Calculated properties

Task: estimate the r2SCAN result for an O atom (bonded to 3 In; 3.05 Å from the defect) at an O vacancy (charge 0; the missing O was bonded to 3 In and 1 Ga; nearest metals Ga at 1.8 Å, In at 2.0 Å, In at 2.0 Å, In at 2.8 Å and In at 3.6 Å) in a-InGaO (In:Ga = 1:2) (remark: such values missed their lab check; a learned potential made the glass).
Answer: quadrupole coupling C_Q of ¹⁷O 5.30 MHz and field-gradient asymmetry η 0.17

Q: What does LAK on r2SCAN geometries give for an O atom (bonded to 3 Ga; 2.91 Å from the defect) at an O vacancy holding one H (charge -1; as H on metal; the missing O was bonded to 3 Ga; nearest metals Ga at 1.5 Å, Ga at 1.5 Å, Ga at 1.8 Å, Ga at 3.3 Å and Ga at 3.5 Å) in a-GaZnO (Ga:Zn = 5:1) (remark: such values missed their lab check; a learned potential made the glass; metals trap two of the electrons)?
A: The quadrupole coupling C_Q of ¹⁷O is 6.16 MHz.